Calculated properties

1. ZrTa2C3 (C2/m, monoclinic), Immm configuration: DFT-PBEsol density of states within about 0.4 eV of the Fermi energy 0.293 states/eV per atom
2. ScRh6C2S2 (Pm, monoclinic), (100) biaxial strain, ε∥ = +3%, ε⊥ = 0: DFT-PBE density of states within about 0.4 eV of the Fermi energy 0.648 states/eV per atom, energy relative to the unstrained structure 18.51 meV atom⁻¹, average of the two in-plane principal stresses (tension taken as positive) 6.272 GPa